Simulation summary

| formula | space group | case | theory | remark | substitution energy [eV] |
|---|---|---|---|---|---|
| zinc blende magnesium telluride | - | Cl-on-Te substitution (ClTe), 1 in 16 | r²SCAN | - | 1.01 |
| Rb2PdSe2 | No. 71 | Cs-on-Rb substitution (CsRb), 1 in 16 | SevenNet-l3i5+D3(BJ) (machine-learned potential) | - | 0.03 |
| Mo3B2 | P4/mbm | Cr substituting for Mo (12-fold site), 1 in 18 | PET-OMat-S (machine-learned potential) | - | -0.25 |
| RbICl | No. 2 | Ba-on-Rb substitution (BaRb), 1 in 10 | HSE06 | - | -2.09 |
| K5CuSb2 | R-3m | Ag substituting for Cu, 1 in 4 | GGA-PBEsol | - | -0.33 |
| Ti8N4O | No. 115 | Cl-on-N substitution (ClN) (site 2 of 3), 1 in 8 | HSE06 | - | 4.40 |
| TaNbCN | P3m1 | O substituting for N (site 3 of 3), 1 in 12 | GGA-PBEsol | - | -0.99 |
| Chevrel-phase Mo3Te4 | - | Ag-on-Mo substitution (AgMo), 1 in 12 | r2SCAN+rVV10+SOC | doubtful: it includes the strain energy of another functional's geometry | 1.53 |
| Pt2AgS4 | No. 141 | Te-on-S substitution (TeS), 1 in 16 | PET-OMAD-S (machine-learned potential) | - | 0.59 |
| RuPdGaAl | No. 216 | Zn-on-Ga substitution (ZnGa), 1 in 8 | GGA-PBEsol | - | 0.05 |
| RbKAuSb | P21/m | Ba substituting for Rb, 1 in 8 | SCAN+rVV10 | doubtful: it includes the strain energy of another functional's geometry | -0.03 |
| HfTi6SiC4 | P-6m2 | Ag substituting for Ti (site 2 of 3), 1 in 24 | SCAN+rVV10 | doubtful: it includes the strain energy of another functional's geometry | 3.09 |